Within r2SCAN0, rutile FeF2 (No. 136) (uniaxially strained by +2% along [100], zero transverse strain) is found to have a theoretical E_g of 4.6 eV.